[r2SCAN+rVV10] polar orthorhombic (Pca21) ZrO2 with Zn on 6.25% of the cation sites and Mo on 6.25% of the cation sites, stress-free, one quasi-random Zr28Zn2Mo2O64 cell, uniform polarization reversal with the polar and spacer layers swapping roles (remark: not checked against measurements): polarization switching barrier = 24.3 meV per formula unit, energy difference between the reversed and initial states at fixed dopant positions = 11.5 meV per formula unit, P_s along c (ΔP/2) = 46.2 μC cm⁻²
[PBEsol ΔSCF on HSE06 geometries] Si3N4/Si(001), N atom (bonded to 3 Si at 1.73 to 1.74 Å; 2.8 Å from the defect's centre; 3.7 Å into the amorphous Si3N4 from the other interface) at an N vacancy (charge 0; spin moment 1 μB; 4.3 Å into the amorphous Si3N4 from the interface) in a stack (remark: atoms' shifts narrowly missed their lab check; one small model of the interface; the mean of any spin-split line): ΔBE(N 1s) vs. the interior mean of defect-free amorphous Si3N4 = 0.05 eV
[r2SCAN+rVV10] hydroxylated bixbyite In2O3(111) with 3.4 bridging OH/nm², reaction O-H* + O-GaEt2* → (O)2GaEt* + C2H6 (later ligand exchange; following O-H* + GaEt3 → O-GaEt2* + C2H6; the grafted Ga is bonded to one O and one OH of the surface), 1.78 nm² simulation cell (remark: this method missed its lab check on barriers; a lower path may exist): reaction barrier = 1.79 eV, barrier for the back reaction of the adsorbed products = 1.31 eV
[rev-vdW-DF2] Al(C2H5)3 adsorbed on aluminum-terminated RuAl(100) with a precoverage of 2.5 ethylcyclopentadienyl per nm², periodic surface cell of 1.61 square nanometres: length of the longest Al-C bond within the adsorbed species = 2.00 Å, r(C–C) within the adsorbate = 1.54 Å